Calculated properties

An In atom (bonded to 6 O; 3.81 Å from the defect) at an O vacancy holding one H (charge -1; as H on metal; the missing O was bonded to 3 In and 1 Ga; nearest metals In at 2.1 Å, In at 2.3 Å, Ga at 2.4 Å, In at 2.6 Å and Ga at 3.7 Å) in amorphous InGaZnO4 was studied in HSE06 on r²SCAN geometries (remark: such values missed their lab check, which had only other elements; a learned potential made the glass; metals trap two of the electrons, and in HSE06 such forms are almost never as stable as charge +1), where its quadrupole coupling constant C_Q of ¹¹⁵In equals 163 MHz.